bare Si(100), with buckled dimers (p(2×2)), reaction ZrCp(NMe2)3 → Zr(C5H5)(NMe2)2* + NMe2* (dissociative adsorption), 1.18 nm² cell by r²SCAN+rVV10 (remark: this method missed its lab check on barriers; crowded by its periodic images) => transition-state energy above the adsorbed reactants 0.45 eV, relative energy of the TS (separated reactants = 0) -3.22 eV, activation energy of the backward reaction 0.78 eV
adatom of chlorine on the (100)-oriented copper surface, lowest-energy site at a coverage of 1.7 Cl/nm² by rev-vdW-DF2 => Cl height above the topmost atoms of the clean surface 1.69 Å, r(Cl–nearest Cu) 2.47 Å, q_Bader(Cl) -0.52 e
reaction HCOOH* → HCO* + OH* on Mo(110) precovered with 1.1 PhMe per nm², slab area 1.75 × 10⁻¹⁴ cm² per cell by harmonic transition-state theory on rev-vdW-DF2 (remark: this method missed its lab check on clean surfaces' barriers; any barrier to entering the layer is left out) => log10(reaction probability per collision from the gas) at 300 °C, site blocking by the layer ignored 0.0
substrate-free HfO2 film with a thickness of 6 cation layers, cut parallel to the (111) plane of the polar Pca21 crystal, polar axis c, with 1 × (OH⁻ added on the positive face and H⁺ added on the negative face), doped with 1 Al for Hf and 1 interstitial H per 45 Å² cell, dopants in the outermost cation layer at the polarization's negative face by PBEsol on r²SCAN+rVV10 geometries (remark: not checked against measurements; includes a lasting rearrangement of the host; sensitive to the arrangement of H) => Δ[E_vac(+P face) − E_vac(−P face)] on doping -0.74 eV
bare Ir(111), Si atom (in a molecule with no bond to the surface; bonded to N and 3 C; one of 2 alike) of intact adsorbed SiMe3(NHSiMe3), coverage 0.98 per nm² by r²SCAN on r²SCAN+rVV10 geometries (remark: at best metastable, as a reacted form is lower) => Bader atomic charge q(Si) in the electronic ground state 2.88 e, atoms-in-molecules (AIM) charge on Si with the core vacancy present and its charge counted 2.18 e, change in adsorbate Bader electron population from the ground state to the core-hole state (overestimates electron transfer) 0.30, spread of initial-state Si 2p3/2 binding-energy shifts over like sites (maximum minus minimum) 0.09 eV
rutile GeO2 (P42/mnm) with Hf on 2.08% of the Ge sites (7.5×10²⁰ cm⁻³), periodic array of neutral dopants, at the undoped r2SCAN lattice, no spin-orbit coupling by r2SCAN (remark: not checked against measurements) => number of free carriers each dopant contributes to the host bands 0.00
wurtzite GaN with 8.33% Ca and 8.33% Hf on the cation sublattice, (0001)-oriented film at +2% epitaxial strain, biaxial, one Ga40Ca4Hf4N48 special quasirandom structure, uniform switching through the hexagonal layered (h-BN-type) phase by LDA (remark: not checked against measurements) => energy barrier for polarization reversal 335.6 meV per formula unit, E_reversed − E_initial (dopants fixed in place) 10.8 meV per formula unit, spontaneous polarisation along c, taken as half the switched charge 116.9 μC/cm²
SiFI2(ads) → SiI2(ads) + F(ads) on HfSi(210) (Si termination, b < c < a setting) by RPBE//rev-vdW-DF2 => E_a from the adsorbed reactant 0.59 eV
4H-silicon carbide, vanadium substitutional on silicon next to interstitial carbon, 4H polytype, charge +1, spin 1, on the quasi-cubic site of Si, about C3v symmetry, nucleus: Si with 4 C at 1.85 to 1.90 Å, 3.21 Å from the atom with the most spin, mean of 6 alike by PBEsol on HSE06 geometries (remark: the ground state is unsure; the isotropic part lacks core polarization) => ²⁹Si isotropic hyperfine coupling constant -7.18 MHz, anisotropic ²⁹Si hyperfine constant b (A∥ = a + 2b) -0.41 MHz
gas-phase ion-pair formation e⁻ + GaMe3(thf) → GaMe2(thf)⁺ + CH3⁻ + e⁻, thf: tetrahydrofuran by B2GP-PLYP-D3(BJ)//ωB97X-D3(BJ) (remark: not checked against measurements) => thermochemical reaction threshold ΔE(0 K) 7.93 eV
InGaZnO4 (amorphous, surface OH: 6.9 nm⁻²), band of the symmetric N-C stretch of CH3 bonded to N (one mode per cell) at the reacting site before the step O-H* + O-SiMe2(NMe2)* → (O)2SiMe2* + HNMe2 (earlier: SiMe2(NMe2)2 binds at O-H and loses NMe2 as HNMe2), computational cell 1.2 nm² in area by rev-vdW-DF2 (remark: such values missed their lab check in r2SCAN+rVV10; one small patch, and a learned potential made the glass) => band position (harmonic approximation) 918 cm^-1
Al(N(CH3)2)3 adsorbed on Al-terminated θ-CuAl2(001) precovered with 2.2 acac per nm², 1.83 nm² cell, acac: acetylacetonate by rev-vdW-DF2 (remark: the surface itself rearranges; the layer rearranges into a higher form than its reference, and a lower one may exist; the layer has a lower arrangement that the search missed) => work function shift upon adsorption -0.50 eV, wavenumber of the stiffest harmonic adsorbate mode 3067 cm^-1
CuCl surface with (110) orientation, reaction Cu(NMe2)* → Cu vacancy + Cu(NMe2)(g) at a top Cu atom (originally bonded to 3 Cl), periodic surface cell, 1.60 nm² in area by ωB97M-V//r²SCAN+rVV10 (remark: not checked against measurements; the whole slab distorted, so it may not be the real surface) => energy change on desorption of the etch product 3.31 eV
α-Ga2O3 (R-3c) with Sn on 1.56% of the Ga sites (6.5×10²⁰ cm⁻³), periodic array of neutral dopants, at the undoped r2SCAN lattice, no spin-orbit coupling by r2SCAN (remark: the same calculation in HSE06 missed its lab check) => Drude effective mass in the c direction of the dopant-free host with the same number of electrons in rigid bands 0.385 m0, m*_opt ⊥ c (undoped host, rigid bands, same n) 0.368 m0
diamond-cubic germanium, substitutional boron impurity next to a substitutional sulfur impurity (B(Ge)–S(Ge)), at the measured lattice, charge +1, C3v symmetry, local vibrational mode: the 2nd highest of 2 by PBEsol => harmonic vibrational frequency (64-site supercell, single k-point) 299 cm^-1
amorphous InGaZnO_x (In/Ga/Zn molar ratio 2/3/1), O atom (bonded to 2 In and 1 Ga; to 2 In and 2 Ga without the defect; 2.18 Å from the defect) at an O vacancy holding one H (charge -1; as H on metal; the missing O was bonded to 1 In, 1 Ga and 2 Zn; nearest metals Zn at 1.8 Å, Zn at 1.9 Å, Ga at 2.1 Å, In at 2.4 Å and In at 3.4 Å) by HSE06 on r²SCAN geometries (remark: such values missed their lab check; a learned potential made the glass; metals trap two of the electrons, and in HSE06 such forms are almost never as stable as charge +1; the sign means little, as η is near 1) => ¹⁷O C_Q -3.94 MHz
a bilayer of HfSSe (Se-Hf-S from the bottom) on ZrS2 sliding from AbC AbC to AbC BcA stacking, sites lettered from the bottom, anions in capitals, strained to a common lattice by rev-vdW-DF2 (remark: not checked against measurements) => a-axis lattice constant 3.667 Å, change in electrostatic potential difference across the slab (vacuum above minus vacuum below) 14.9 mV, 2D switchable OOP polarization (half the absolute change in dipole moment per area) 0.066 pC/m
alpha-aluminum oxide (R-3c), selenium substitutional on oxygen (Se(O)), q = +1, S = 1/2, approximately C2 symmetry by DD-PBE0 on HSE06 geometries (remark: this charge is never the stable one) => integrated spin density summed over all Al sites 0.05 electrons, integrated spin density summed over all O sites 0.33 electrons, integrated spin density summed over all Se sites 0.62 electrons
Ta2AlC (P63/mmc), tin substitutional on tantalum (Sn(Ta)) by optB86b-vdW on r²SCAN geometries (remark: not checked against measurements) => heat of solution of tin (references: bulk Sn and bulk Ta) 3.99 eV
clean RuAl(110) surface, ordered monolayer of the thiol C6H5F9S (R-SH → RS* + ½ H2, R = 1H,1H,2H,2H-perfluorohexyl), 3.19 molecules/nm², 2 per cell by r²SCAN+rVV10 on rev-vdW-DF2 geometries (remark: this kind of calculation missed its lab check; r2SCAN+rVV10's magnetism here may be an artefact; such changes were mostly too negative) => work function change upon coating 0.24 eV
H interstitial in amorphous In-Mg-Zn-O (In:Mg:Zn = 3:1:2), averaged over sites by HSE06 (relaxed in HSE06) (remark: a learned potential made the glass; not checked against measurements; leaves out levels buried in the valence band, so may be too shallow; some of its traps are shallow in r2SCAN, and may ionise in a larger cell) => occupied Kohn-Sham defect eigenvalue with respect to the CBM at charge -1, OH group beside two trapped electrons -0.89 eV
alpha-quartz silica, gallium substitutional on silicon next to a potassium interstitial (Ga(Si)–K(i)), charge +1, spin 1/2, about C1 symmetry, nucleus: O with 1 Si at 1.62 Å, 1 Ga at 1.81 Å and 1 K at 2.77 Å, 2.47 Å from the atom with the most spin by HSE06 (remark: HSE06, which gave the structure, may spread the hole too far) => ¹⁷O A_iso -25.6 MHz, ¹⁷O anisotropic hfi parameter (A∥ − a)/2 -37.1 MHz, spin-up minus spin-down electron count in the atom's Voronoi cell 0.217 electrons, spin-up minus spin-down s occupation in the atom's PAW sphere 0.005 electrons, p contribution to the site's PAW-sphere spin magnetisation 0.191 electrons
an In vacancy near the interface of Al2O3 on In-terminated InP(001), 0.2 Å into the InP from interface 1, the upper cation-terminated (001) face of InP against Al2O3, at a site bonded to 3 O + 2 P by HSE06 (remark: one site in one model; the defect moves or rebonds away from this site) => total spin magnetization in charge state +2 1 μB, shortest distance between neighboring atoms across the vacancy, O-P, charge state +2 1.51 Å, max. Hirshfeld spin per atom (P, q = +2) 0.46 μB
amorphous In-Ga-Zn oxide (In:Ga:Zn = 2:1:3), Ga atom (bonded to 5 O; 3.15 Å from the defect) at an O vacancy with two H 3.6 and 3.9 Å away (charge +2; as one H on metal and a hydroxyl; the missing O was bonded to 1 In and 3 Zn; the metals nearest to the vacant site are Zn at 1.7 Å, Zn at 2.2 Å, Zn at 2.2 Å, In at 2.5 Å and Zn at 3.0 Å) by LAK on r²SCAN geometries (remark: such values missed their lab check; a learned potential made the glass) => C_Q (e²qQ/h) of ⁷¹Ga 7.6 MHz
adsorbate-free Ni (111) facet, O atom (in ClMoO2; bonded to Mo, and to Ni of the surface) of reacted MoO2Cl2 (split into ClMoO2 (on Ni) and Cl (on Ni)), coverage 1.20 × 10¹⁴ cm⁻² by r²SCAN ΔSCF on r²SCAN+rVV10 geometries (remark: its lab check passed, but had no case like this; other products may be lower) => O 1s BE (vs. E_F, one-point calibration to experiment) 530.06 eV
Cl on N's site beside a vacancy of N in free-standing monolayer h-BN by HSE06 (remark: such sites, shapes and spins missed their lab check) => spin magnetic moment per supercell, charge state +2 1 μB, minimum Cl–B distance for defect charge +2 1.88 Å, Bader charge on Cl (q = +2) -0.68 e, spin magnetic moment per supercell, charge state +1 0.0 μB, minimum Cl–B distance for defect charge +1 1.76 Å, Bader charge on Cl (q = +1) -0.71 e
gas-phase dissociative electron attachment e⁻ + MgCp(OSiMe3) → MgCp + OSiMe3⁻ by B2GP-PLYP-D3(BJ)//ωB97X-D3(BJ) (remark: not checked against measurements) => thermochemical reaction threshold ΔE(0 K) 2.12 eV
intermediate of the gas-phase ligand exchange Ir(EtCp)(CO)2 + AlH3 → IrH(CO)2 + AlH2(EtCp), singlet state, old and new bonds both present by PBE0-D3(BJ)//ωB97X-D3(BJ) (remark: not checked against measurements) => enthalpy change from the free reactants at 298 K -69.9 kJ/mol
SiH(NMe2)3 adsorbed on a free monolayer of WSe2, associative (non-dissociative) adsorption at 0.66 nm⁻² by r²SCAN+rVV10 => distortion energy of the surface on adsorption 0.00 eV, deformation energy of the adsorbate 0.02 eV, ΔE_int of the deformed adsorbate and slab -0.62 eV, nonlocal dispersion component of E_ads -0.50 eV
amorphous Ga-Zn mixed oxide with a molar Ga-to-Zn ratio of 1:2, Zn atom (bonded to 4 O at 1.94 to 2.03 Å) (the lower in coupling of 2 such), quenched, defect-free, sample ID 5 by HSE06 on r²SCAN geometries (remark: such values missed their lab check; a learned potential made the glass) => electric quadrupole interaction constant C_Q(⁶⁷Zn) 18.3 MHz
TiSi2O6 (amorphous), one CO2 molecule by r²SCAN on r²SCAN+rVV10 geometries (remark: not checked against measurements; a learned potential made the glass; for the intact gas, which may also react with the glass; in some cells counted from a lower form of the glass) => ΔE_sol (free gas → lowest-energy site, negative if exothermic, median over 5 cells) -0.20 eV
beta-silicon nitride (P63/m), mercury substitutional on silicon (Hg(Si)), charge +1, spin 3/2, about C1 symmetry, nucleus: N with 2 Si at 1.71 Å and 1 Hg at 2.15 Å, 3.19 Å from the atom with the most spin by PBEsol on HSE06 geometries (remark: the ground state is unsure) => isotropic hyperfine parameter A_iso of ¹⁴N 4.92 MHz, ¹⁴N anisotropic hyperfine constant b (A∥ = a + 2b) 5.67 MHz, quadrupolar coupling constant C_Q for nitrogen-14 2.21 MHz, spin-up minus spin-down electron count in the atom's Voronoi cell 0.416 electrons